Calculated properties

TiAl$_3$ (titanium trialuminide) (#139), helium hopping between interstitial positions, along the fastest diffusion direction, in the (001) plane by r2SCAN + harmonic transition-state theory (remark: not checked against measurements; most of the impurity would be trapped at vacancies, so a measured diffusivity would be lower) => log₁₀[D(100 °C)/(m² s⁻¹)] -14.7, log₁₀[D(400 °C)/(m² s⁻¹)] -10.4, log₁₀[D(800 °C)/(m² s⁻¹)] -8.3, Arrhenius activation energy E$_a$ of diffusion at 400 °C 0.73 eV, log₁₀[D₀/(m² s⁻¹)] at 400 °C -4.9